DFT results

## ZnTe [F-43m, No. 216]
DFT-r2SCAN results
length of lattice vector a: 6.114 Å
experiment: a = 6.104 Å (sphalerite)

## TaNbCo4 [F-43m, No. 216], Ni substitutional on Co (NiCo), substitution level 1/16
DFT-PBEsol results
length of lattice vector a: 6.640 Å
average bond length at the dopant site (6 nearest neighbors): 2.355 Å
volume change per atom: 0.129 %

## W2MoS5Se, P substitutional on S (PS) (site 4 of 5) in a sheet, substitution level 1/15
DFT-PBE results
length of lattice vector a: 3.221 Å
cell length b: 16.72 Å
thickness t measured between outermost atomic centres: 3.302 Å
average bond length at the dopant site (3 nearest neighbors): 2.428 Å
relative change in area per atom: 0.808 %

## MgZn5S3Te3 [Pm, No. 6], Cu substitutional on Zn (CuZn) (site 2 of 5), substitution level 1/10
DFT-r2SCAN results
length of lattice vector a: 7.066 Å
cell length b: 4.070 Å
unit cell dimension c: 10.05 Å
average bond length at the dopant site (4 nearest neighbors): 2.478 Å
volume change per atom: -1.321 %

## Li2Mn3NbO8 [C2/m, No. 12]
DFT-PBE results
length of lattice vector a: 10.06 Å
cell length b: 6.144 Å
unit cell dimension c: 6.146 Å

## V3Co [Pm-3n, No. 223]
DFT-PBEsol results
length of lattice vector a: 4.590 Å
experiment: a = 4.681 Å (A15)

## alpha-NiS, Cu substitutional on Ni (CuNi), doped with 16.7% copper
DFT-PBEsol results
length of lattice vector a: 3.437 Å
unit cell dimension c: 5.085 Å
average bond length at the dopant site (8 nearest neighbors): 2.441 Å
volume change per atom: 1.989 %

## CaTi2S4 [P2/m]
DFT-PBEsol results
length of lattice vector a: 5.874 Å
cell length b: 3.496 Å
unit cell dimension c: 6.843 Å
β (conventional cell): 107.0 °